First-principles data

Q: What does LDA give for Sr2HfPtO6 (Fm-3m) (remark: doubtful)?
A: The electron effective mass m* is 0.46 m_e.